crystal & system & method & remark & result \\
\hline
ligand redistribution TaF$_5$(g) + Zn(C$_2$H$_5$)$_2$(g) → Ta(C$_2$H$_5$)F$_4$(g) + Zn(C$_2$H$_5$)F(g) & - & collision-limit rate theory on r2SCAN-D4//ωB97X-D3(BJ) & not checked against measurements; no saddle was found, and the real rate may be far lower & log10 of an upper bound on the rate constant in cm³ molecule⁻¹ s⁻¹ (100 °C, high-pressure limit) -15.6; log10 of an upper bound on the rate constant in cm³ molecule⁻¹ s⁻¹ (200 °C, high-pressure limit) -14.2; log10 of an upper bound on the rate constant in cm³ molecule⁻¹ s⁻¹ (300 °C, high-pressure limit) -13.2; log10 of an upper bound on the rate constant in cm³ molecule⁻¹ s⁻¹ (400 °C, high-pressure limit) -12.5 \\
the gas-phase ligand exchange NbBr5 + Al(CH3)2Cl → NbBr4Cl + Al(CH3)2Br & - & collision-limit rate theory on PBE0-D3(BJ)//ωB97X-D3(BJ) & not checked against measurements; no saddle was found, and the real rate may be far lower & log10 of an upper bound on the rate constant in cm³ molecule⁻¹ s⁻¹ (100 °C, high-pressure limit) -9.9; log10 of an upper bound on the rate constant in cm³ molecule⁻¹ s⁻¹ (200 °C, high-pressure limit) -9.8; log10 of an upper bound on the rate constant in cm³ molecule⁻¹ s⁻¹ (300 °C, high-pressure limit) -9.7; log10 of an upper bound on the rate constant in cm³ molecule⁻¹ s⁻¹ (400 °C, high-pressure limit) -9.7 \\
ligand redistribution ScCl$_3$(g) + Al(CH$_3$)$_3$(g) → Sc(CH$_3$)Cl$_2$(g) + Al(CH$_3$)$_2$Cl(g) & - & collision-limit rate theory on PW6B95-D3(BJ)//ωB97X-D3(BJ) & not checked against measurements; no saddle was found, and the real rate may be far lower; the pair may be trapped as a complex & log10 of an upper bound on the rate constant in cm³ molecule⁻¹ s⁻¹ (100 °C, high-pressure limit) -14.4; log10 of an upper bound on the rate constant in cm³ molecule⁻¹ s⁻¹ (200 °C, high-pressure limit) -13.0; log10 of an upper bound on the rate constant in cm³ molecule⁻¹ s⁻¹ (300 °C, high-pressure limit) -12.1; log10 of an upper bound on the rate constant in cm³ molecule⁻¹ s⁻¹ (400 °C, high-pressure limit) -11.5 \\
ligand redistribution MoBr$_4$(g) + BH$_3$(g) → MoHBr$_3$(g) + BH$_2$Br(g) & - & collision-limit rate theory on PW6B95-D3(BJ)//ωB97X-D3(BJ) & not checked against measurements; no saddle was found, and the real rate may be far lower & log10 of an upper bound on the rate constant in cm³ molecule⁻¹ s⁻¹ (100 °C, high-pressure limit) -12.4; log10 of an upper bound on the rate constant in cm³ molecule⁻¹ s⁻¹ (200 °C, high-pressure limit) -11.3; log10 of an upper bound on the rate constant in cm³ molecule⁻¹ s⁻¹ (300 °C, high-pressure limit) -10.6; log10 of an upper bound on the rate constant in cm³ molecule⁻¹ s⁻¹ (400 °C, high-pressure limit) -10.1 \\
gas-phase ligand exchange Al(CH3CH(CH3)O)(CH3)2 + AlH3 → AlH(CH3CH(CH3)O)(CH3) + AlH2(CH3) & - & collision-limit rate theory on CCSD(T)//ωB97X-D3(BJ) & not checked against measurements; no saddle was found, and the real rate may be far lower; the pair may be trapped as a complex & log10 of an upper bound on the rate constant in cm³ molecule⁻¹ s⁻¹ (100 °C, high-pressure limit) -9.5; log10 of an upper bound on the rate constant in cm³ molecule⁻¹ s⁻¹ (200 °C, high-pressure limit) -9.4; log10 of an upper bound on the rate constant in cm³ molecule⁻¹ s⁻¹ (300 °C, high-pressure limit) -9.4; log10 of an upper bound on the rate constant in cm³ molecule⁻¹ s⁻¹ (400 °C, high-pressure limit) -9.4 \\
ligand redistribution SnCl$_2$(g) + Zn(C$_2$H$_5$)$_2$(g) → Sn(C$_2$H$_5$)Cl(g) + Zn(C$_2$H$_5$)Cl(g) & - & collision-limit rate theory on PW6B95-D3(BJ)//ωB97X-D3(BJ) & not checked against measurements; no saddle was found, and the real rate may be far lower & log10 of an upper bound on the rate constant in cm³ molecule⁻¹ s⁻¹ (100 °C, high-pressure limit) -9.6; log10 of an upper bound on the rate constant in cm³ molecule⁻¹ s⁻¹ (200 °C, high-pressure limit) -9.6; log10 of an upper bound on the rate constant in cm³ molecule⁻¹ s⁻¹ (300 °C, high-pressure limit) -9.6; log10 of an upper bound on the rate constant in cm³ molecule⁻¹ s⁻¹ (400 °C, high-pressure limit) -9.5 \\
the gas-phase silylation ScCl3 + SiH2Cl2 → Sc(SiHCl2)Cl2 + HCl & - & collision-limit rate theory on CCSD(T)//ωB97X-D3(BJ) & not checked against measurements; no saddle was found, and the real rate may be far lower; a second search found a slower path, over a saddle & log10 of an upper bound on the rate constant in cm³ molecule⁻¹ s⁻¹ (100 °C, high-pressure limit) -31.0; log10 of an upper bound on the rate constant in cm³ molecule⁻¹ s⁻¹ (200 °C, high-pressure limit) -26.5; log10 of an upper bound on the rate constant in cm³ molecule⁻¹ s⁻¹ (300 °C, high-pressure limit) -23.5; log10 of an upper bound on the rate constant in cm³ molecule⁻¹ s⁻¹ (400 °C, high-pressure limit) -21.4 \\
gas-phase oxidative addition Rh(C2H4)(acac) + SiH2Cl2 → RhH(SiHCl2)(C2H4)(acac) & acac: acetylacetonate & collision theory for hard spheres 5 Å across & not checked against measurements; no saddle was found, and the real rate may be far lower; may be far slower at low pressure & log10 of an upper bound on the rate constant in cm³ molecule⁻¹ s⁻¹ (100 °C, high-pressure limit) -9.6; log10 of an upper bound on the rate constant in cm³ molecule⁻¹ s⁻¹ (200 °C, high-pressure limit) -9.5; log10 of an upper bound on the rate constant in cm³ molecule⁻¹ s⁻¹ (300 °C, high-pressure limit) -9.5; log10 of an upper bound on the rate constant in cm³ molecule⁻¹ s⁻¹ (400 °C, high-pressure limit) -9.5 \\
gas-phase reaction MoOF4 + Si(NH2)3 → MoOF3 + SiF(NH2)3 & second reactant: a molecular model of a K centre, which is a threefold Si with an unpaired electron; surface modeled: silicon nitride & collision theory for hard spheres 5 Å across & not checked against measurements; no saddle was found, and the real rate may be far lower; the pair has a much lower bound form, so the molecule may stay on the site instead; the pair may be trapped as a complex & log10 of an upper bound on the rate constant in cm³ molecule⁻¹ s⁻¹ (100 °C, high-pressure limit) -9.5; log10 of an upper bound on the rate constant in cm³ molecule⁻¹ s⁻¹ (200 °C, high-pressure limit) -9.5; log10 of an upper bound on the rate constant in cm³ molecule⁻¹ s⁻¹ (300 °C, high-pressure limit) -9.4; log10 of an upper bound on the rate constant in cm³ molecule⁻¹ s⁻¹ (400 °C, high-pressure limit) -9.4 \\
gas-phase oxidative addition Ir(EtCp) + H2 → IrH2(EtCp) & - & collision theory for hard spheres 5 Å across & not checked against measurements; no saddle was found, and the real rate may be far lower; needs a change of spin, so may be far slower; may be far slower at low pressure & log10 of an upper bound on the rate constant in cm³ molecule⁻¹ s⁻¹ (100 °C, singlet path, high-pressure limit) -8.8; log10 of an upper bound on the rate constant in cm³ molecule⁻¹ s⁻¹ (200 °C, singlet path, high-pressure limit) -8.8; log10 of an upper bound on the rate constant in cm³ molecule⁻¹ s⁻¹ (300 °C, singlet path, high-pressure limit) -8.7; log10 of an upper bound on the rate constant in cm³ molecule⁻¹ s⁻¹ (400 °C, singlet path, high-pressure limit) -8.7 \\
gas-phase oxidative addition Ru(Me-amd)2(CO) + SiH4 → RuH(Me-amd)2(SiH3)(CO) & Me-amd: N,N'-dimethylacetamidinate & collision theory for hard spheres 5 Å across & not checked against measurements; no saddle was found, and the real rate may be far lower; may be far slower at low pressure & log10 of an upper bound on the rate constant in cm³ molecule⁻¹ s⁻¹ (100 °C, high-pressure limit) -9.4; log10 of an upper bound on the rate constant in cm³ molecule⁻¹ s⁻¹ (200 °C, high-pressure limit) -9.3; log10 of an upper bound on the rate constant in cm³ molecule⁻¹ s⁻¹ (300 °C, high-pressure limit) -9.3; log10 of an upper bound on the rate constant in cm³ molecule⁻¹ s⁻¹ (400 °C, high-pressure limit) -9.3 \\
the gas-phase ligand exchange YCl3 + AlH3 → YHCl2 + AlH2Cl & - & collision-limit rate theory on PBE0-D3(BJ)//ωB97X-D3(BJ) & not checked against measurements; no saddle was found, and the real rate may be far lower; the pair may be trapped as a complex & log10 of an upper bound on the rate constant in cm³ molecule⁻¹ s⁻¹ (100 °C, high-pressure limit) -17.7; log10 of an upper bound on the rate constant in cm³ molecule⁻¹ s⁻¹ (200 °C, high-pressure limit) -15.6; log10 of an upper bound on the rate constant in cm³ molecule⁻¹ s⁻¹ (300 °C, high-pressure limit) -14.1; log10 of an upper bound on the rate constant in cm³ molecule⁻¹ s⁻¹ (400 °C, high-pressure limit) -13.1 \\
the gas-phase insertion CuI + SiH2 → Cu(SiH2I) & - & collision theory for hard spheres 5 Å across & not checked against measurements; no saddle was found, and the real rate may be far lower; may be far slower at low pressure & log10 of an upper bound on the rate constant in cm³ molecule⁻¹ s⁻¹ (100 °C, high-pressure limit) -9.4; log10 of an upper bound on the rate constant in cm³ molecule⁻¹ s⁻¹ (200 °C, high-pressure limit) -9.3; log10 of an upper bound on the rate constant in cm³ molecule⁻¹ s⁻¹ (300 °C, high-pressure limit) -9.3; log10 of an upper bound on the rate constant in cm³ molecule⁻¹ s⁻¹ (400 °C, high-pressure limit) -9.2 \\
homogeneous gas-phase protolytic reaction between AlCl3 and N2H4 producing Al(NH2NH)Cl2 and HCl & - & collision-limit rate theory on PW6B95-D3(BJ)//ωB97X-D3(BJ) & the same calculation in ωB97M-V missed its lab check on rates; no saddle was found, and the real rate may be far lower; the pair may be trapped as a complex; a second search found a slower path, over a saddle & log10 of an upper bound on the rate constant in cm³ molecule⁻¹ s⁻¹ (100 °C, high-pressure limit) -15.4; log10 of an upper bound on the rate constant in cm³ molecule⁻¹ s⁻¹ (200 °C, high-pressure limit) -14.1; log10 of an upper bound on the rate constant in cm³ molecule⁻¹ s⁻¹ (300 °C, high-pressure limit) -13.3; log10 of an upper bound on the rate constant in cm³ molecule⁻¹ s⁻¹ (400 °C, high-pressure limit) -12.7 \\
ligand redistribution RhCl(CO)$_2$(g) + Al(CH$_3$)$_3$(g) → Rh(CH$_3$)(CO)$_2$(g) + Al(CH$_3$)$_2$Cl(g) & - & collision theory for hard spheres 5 Å across & not checked against measurements; no saddle was found, and the real rate may be far lower; the pair may be trapped as a complex & log10 of an upper bound on the rate constant in cm³ molecule⁻¹ s⁻¹ (100 °C, high-pressure limit) -9.5; log10 of an upper bound on the rate constant in cm³ molecule⁻¹ s⁻¹ (200 °C, high-pressure limit) -9.5; log10 of an upper bound on the rate constant in cm³ molecule⁻¹ s⁻¹ (300 °C, high-pressure limit) -9.4; log10 of an upper bound on the rate constant in cm³ molecule⁻¹ s⁻¹ (400 °C, high-pressure limit) -9.4 \\
gas-phase formation of Hf(CH$_3$O)F$_3$ and HF from HfF$_4$ and CH$_3$OH by protonolysis & - & collision-limit rate theory on PBE0-D3(BJ)//ωB97X-D3(BJ) & the same calculation in ωB97M-V missed its lab check on rates; no saddle was found, and the real rate may be far lower & log10 of an upper bound on the rate constant in cm³ molecule⁻¹ s⁻¹ (100 °C, high-pressure limit) -13.6; log10 of an upper bound on the rate constant in cm³ molecule⁻¹ s⁻¹ (200 °C, high-pressure limit) -12.8; log10 of an upper bound on the rate constant in cm³ molecule⁻¹ s⁻¹ (300 °C, high-pressure limit) -12.2; log10 of an upper bound on the rate constant in cm³ molecule⁻¹ s⁻¹ (400 °C, high-pressure limit) -11.8 \\
ligand redistribution ScBr$_3$(g) + AlH(CH$_3$)$_2$(g) → ScHBr$_2$(g) + Al(CH$_3$)$_2$Br(g) & - & collision-limit rate theory on CCSD(T)//ωB97X-D3(BJ) & not checked against measurements; no saddle was found, and the real rate may be far lower; the pair may be trapped as a complex & log10 of an upper bound on the rate constant in cm³ molecule⁻¹ s⁻¹ (100 °C, high-pressure limit) -16.5; log10 of an upper bound on the rate constant in cm³ molecule⁻¹ s⁻¹ (200 °C, high-pressure limit) -14.8; log10 of an upper bound on the rate constant in cm³ molecule⁻¹ s⁻¹ (300 °C, high-pressure limit) -13.6; log10 of an upper bound on the rate constant in cm³ molecule⁻¹ s⁻¹ (400 °C, high-pressure limit) -12.8 \\
gas-phase ligand exchange Al(CH3CH(CH3)O)(CH3)2 + SiH3N(CH3)2 → Al(N(CH3)2)(CH3)2 + SiH3OCH(CH3)2 & - & collision-limit rate theory on PBE0-D3(BJ)//ωB97X-D3(BJ) & not checked against measurements; no saddle was found, and the real rate may be far lower & log10 of an upper bound on the rate constant in cm³ molecule⁻¹ s⁻¹ (100 °C, high-pressure limit) -11.2; log10 of an upper bound on the rate constant in cm³ molecule⁻¹ s⁻¹ (200 °C, high-pressure limit) -10.9; log10 of an upper bound on the rate constant in cm³ molecule⁻¹ s⁻¹ (300 °C, high-pressure limit) -10.7; log10 of an upper bound on the rate constant in cm³ molecule⁻¹ s⁻¹ (400 °C, high-pressure limit) -10.6 \\
the gas-phase ligand exchange RuF5 + Al(CH3)3 → Ru(CH3)F4 + Al(CH3)2F & - & collision theory for hard spheres 5 Å across & not checked against measurements; no saddle was found, and the real rate may be far lower & log10 of an upper bound on the rate constant in cm³ molecule⁻¹ s⁻¹ (100 °C, high-pressure limit) -9.5; log10 of an upper bound on the rate constant in cm³ molecule⁻¹ s⁻¹ (200 °C, high-pressure limit) -9.5; log10 of an upper bound on the rate constant in cm³ molecule⁻¹ s⁻¹ (300 °C, high-pressure limit) -9.4; log10 of an upper bound on the rate constant in cm³ molecule⁻¹ s⁻¹ (400 °C, high-pressure limit) -9.4 \\
the gas-phase ligand exchange ZrCl4 + Al(CH3)3 → Zr(CH3)Cl3 + Al(CH3)2Cl & - & collision-limit rate theory on PBE0-D3(BJ)//ωB97X-D3(BJ) & not checked against measurements; no saddle was found, and the real rate may be far lower; a second search found a slower path, over a saddle & log10 of an upper bound on the rate constant in cm³ molecule⁻¹ s⁻¹ (100 °C, high-pressure limit) -10.3; log10 of an upper bound on the rate constant in cm³ molecule⁻¹ s⁻¹ (200 °C, high-pressure limit) -9.9; log10 of an upper bound on the rate constant in cm³ molecule⁻¹ s⁻¹ (300 °C, high-pressure limit) -9.7; log10 of an upper bound on the rate constant in cm³ molecule⁻¹ s⁻¹ (400 °C, high-pressure limit) -9.6 \\
ligand redistribution Ga(CH$_3$)$_3$(g) + AlH(CH$_3$)$_2$(g) → GaH(CH$_3$)$_2$(g) + Al(CH$_3$)$_3$(g) & - & collision-limit rate theory on PW6B95-D3(BJ)//ωB97X-D3(BJ) & not checked against measurements; no saddle was found, and the real rate may be far lower & log10 of an upper bound on the rate constant in cm³ molecule⁻¹ s⁻¹ (100 °C, high-pressure limit) -9.5; log10 of an upper bound on the rate constant in cm³ molecule⁻¹ s⁻¹ (200 °C, high-pressure limit) -9.4; log10 of an upper bound on the rate constant in cm³ molecule⁻¹ s⁻¹ (300 °C, high-pressure limit) -9.4; log10 of an upper bound on the rate constant in cm³ molecule⁻¹ s⁻¹ (400 °C, high-pressure limit) -9.4 \\
gas-phase reaction Zr(N(CH3)2)4 + Si(OH)(NH2)3 → Zr(OSi(NH2)3)(N(CH3)2)3 + HN(CH3)2 & second reactant: a molecular model of a silanol on nitride; surface modeled: silicon nitride & collision theory for hard spheres 5 Å across & not checked against measurements; no saddle was found, and the real rate may be far lower; a second search found a slower path, over a saddle & log10 of an upper bound on the rate constant in cm³ molecule⁻¹ s⁻¹ (100 °C, high-pressure limit) -9.6; log10 of an upper bound on the rate constant in cm³ molecule⁻¹ s⁻¹ (200 °C, high-pressure limit) -9.5; log10 of an upper bound on the rate constant in cm³ molecule⁻¹ s⁻¹ (300 °C, high-pressure limit) -9.5; log10 of an upper bound on the rate constant in cm³ molecule⁻¹ s⁻¹ (400 °C, high-pressure limit) -9.4 \\
the gas-phase ligand exchange Al(CH3)2Cl + SiH3N(CH3)2 → Al(N(CH3)2)(CH3)2 + SiH3Cl & - & collision-limit rate theory on r2SCAN-D4//ωB97X-D3(BJ) & not checked against measurements; no saddle was found, and the real rate may be far lower & log10 of an upper bound on the rate constant in cm³ molecule⁻¹ s⁻¹ (100 °C, high-pressure limit) -15.3; log10 of an upper bound on the rate constant in cm³ molecule⁻¹ s⁻¹ (200 °C, high-pressure limit) -14.3; log10 of an upper bound on the rate constant in cm³ molecule⁻¹ s⁻¹ (300 °C, high-pressure limit) -13.6; log10 of an upper bound on the rate constant in cm³ molecule⁻¹ s⁻¹ (400 °C, high-pressure limit) -13.2 \\
the gas-phase ligand exchange GaF3 + SiH3N(CH3)2 → Ga(N(CH3)2)F2 + SiH3F & - & collision theory for hard spheres 5 Å across & not checked against measurements; no saddle was found, and the real rate may be far lower & log10 of an upper bound on the rate constant in cm³ molecule⁻¹ s⁻¹ (100 °C, high-pressure limit) -9.5; log10 of an upper bound on the rate constant in cm³ molecule⁻¹ s⁻¹ (200 °C, high-pressure limit) -9.4; log10 of an upper bound on the rate constant in cm³ molecule⁻¹ s⁻¹ (300 °C, high-pressure limit) -9.4; log10 of an upper bound on the rate constant in cm³ molecule⁻¹ s⁻¹ (400 °C, high-pressure limit) -9.4 \\